DFT results

Q: What does rev-vdW-DF2 give for an ordered monolayer of the thiol C6HF5S (R-SH → RS* + H*, R = pentafluorophenyl, H* on a surface anion) on clean anatase TiO<sub>2</sub>(101) surface (areal density 2.07 nm⁻², 2-molecule supercell) (remark: this kind of calculation missed its lab check)?
A: The monolayer thickness (from the uncoated surface's top atom to the molecules', not counting H) is 4.6 Å.

Task: estimate the rev-vdW-DF2 result for an ordered monolayer of the carboxylic acid C7H6O2 (R-COOH → RCOO* + H*, R = phenyl, H* on a surface anion) on bare wurtzite ZnO(10-10) (3.98 molecules per nm², 2 per cell) (remark: this kind of calculation missed its lab check).
Answer: monolayer thickness (from the uncoated surface's top atom to the molecules', not counting H) 6.0 Å

Task: estimate the rev-vdW-DF2 result for an ordered monolayer of the carboxylic acid C9H18O2 (R-COOH → RCOO* + H*, R = octyl, H* on a surface anion) on bare hexagonal La2O3(0001) (3.74 molecules per nm², 2 per cell) (remark: this kind of calculation missed its lab check; includes a rearrangement of the surface).
Answer: monolayer thickness (from the uncoated surface's top atom to the molecules', not counting H) 8.2 Å

Task: estimate the rev-vdW-DF2 result for an ordered monolayer of the phosphonic acid C11H23O3P (R-PO(OH)2 → RPO3H* + ½ H2, R = undec-10-enyl) on bare (111)-oriented silver surface (areal density 3.47 nm⁻², 1-molecule supercell) (remark: this kind of calculation missed its lab check).
Answer: monolayer thickness (from the uncoated surface's top atom to the molecules', not counting H) 11.6 Å

Task: estimate the rev-vdW-DF2 result for an ordered monolayer of the aminosilane C22H49NSi (O-H* + R-SiMe2(NMe2) → O-SiMe2R* + HNMe2, R = octadecyl) on ZrO<sub>2</sub>(-111) (monoclinic), hydroxylated, 4.5 bridging OH·nm⁻² (areal density 2.25 nm⁻², 1-molecule supercell) (remark: this kind of calculation missed its lab check; includes a rearrangement of the surface).
Answer: monolayer thickness (from the uncoated surface's top atom to the molecules', not counting H) 11.5 Å

Task: estimate the rev-vdW-DF2 result for an ordered monolayer of the phosphonic acid C6H2F5O3P (R-PO(OH)2 → RPO3H* + ½ H2, R = pentafluorophenyl) on bare (100)-oriented copper surface (areal density 3.94 nm⁻², 2-molecule supercell) (remark: this kind of calculation missed its lab check).
Answer: monolayer thickness (from the uncoated surface's top atom to the molecules', not counting H) 8.3 Å

Task: estimate the rev-vdW-DF2 result for an ordered monolayer of the alcohol C18H38O (R-OH → RO* + H*, R = octadecyl, H* on a surface anion) on bare tetragonal SrTiO3(001), SrO-ended (areal density 3.3 nm⁻², 1-molecule supercell) (remark: this kind of calculation missed its lab check).
Answer: monolayer thickness (from the uncoated surface's top atom to the molecules', not counting H) 14.9 Å

Task: estimate the rev-vdW-DF2 result for an ordered monolayer of the silanetriol C4H12O3Si (O-H* + R-Si(OH)3 → O-Si(OH)2R* + H2O, R = butyl) on hydroxylated α-Al2O3(1-102), with 4.1 terminal OH and 4.1 bridging OH per nm² (4.11 molecules per nm², 1 per cell) (remark: this kind of calculation missed its lab check; the silanes aren't cross-linked).
Answer: monolayer thickness (from the uncoated surface's top atom to the molecules', not counting H) 4.7 Å

Task: estimate the rev-vdW-DF2 result for an ordered monolayer of the carboxylic acid C8H8O2 (R-COOH → RCOO* + ½ H2, R = benzyl) on bare (0001)-oriented cobalt surface (areal density 4.76 nm⁻², 2-molecule supercell) (remark: this kind of calculation missed its lab check).
Answer: monolayer thickness (from the uncoated surface's top atom to the molecules', not counting H) 7.5 Å

Q: What does rev-vdW-DF2 give for an ordered monolayer of the amine C6H7N (R-NH2 → RNH2*, R = phenyl) on bare Rh(111) (3.22 molecules per nm², 1 per cell) (remark: this kind of calculation missed its lab check)?
A: The monolayer thickness (from the uncoated surface's top atom to the molecules', not counting H) is 5.1 Å.

Q: What does rev-vdW-DF2 give for an ordered monolayer of the thiol C10H5F17S (R-SH → RS* + H*, R = 1H,1H,2H,2H-perfluorodecyl, H* on a surface anion) on clean AlN(10-10) surface (areal density 3.24 nm⁻², 1-molecule supercell) (remark: this kind of calculation missed its lab check)?
A: The monolayer thickness (from the uncoated surface's top atom to the molecules', not counting H) is 13.2 Å.

Q: What does rev-vdW-DF2 give for an ordered monolayer of the amine C18H39N (R-NH2 → RNH2*, R = octadecyl) on unpassivated (010) face of β-Ga<sub>2</sub>O<sub>3</sub> (areal density 4.37 nm⁻², 3-molecule supercell) (remark: this kind of calculation missed its lab check; includes a rearrangement of the surface)?
A: The monolayer thickness (from the uncoated surface's top atom to the molecules', not counting H) is 19.0 Å.

Q: What does rev-vdW-DF2 give for an ordered monolayer of the alcohol C8H18O (R-OH → RO* + ½ H2, R = octyl) on clean RuAl(110) surface (areal density 3.99 nm⁻², 1-molecule supercell) (remark: this kind of calculation missed its lab check; r2SCAN+rVV10's magnetism here may be an artefact)?
A: The monolayer thickness (from the uncoated surface's top atom to the molecules', not counting H) is 8.8 Å.